When the reaction P-O + H2S → P-SH + H-O of one molecule with one P-O bond in phosphosilicate glass (P/Si molar ratio 0.125, simulated as Si$_{32}$P$_4$O$_{74}$) (at one 1.58 Å bond picked as typical, with the attacked P bonded to 4 O, and the leaving O to 2 P at an angle of 132° to the bond, in the product) is calculated with r2SCAN+rVV10 (remark: the glass is a bond-switching model), the P(attacked)–O(leaving) distance is 2.71 Å, the distance between the attacked P and the S of the molecule is 2.03 Å, the distance of the transferred hydrogen atom from the molecule's sulfur atom is 5.25 Å and the leaving O–transferred H separation is 0.98 Å.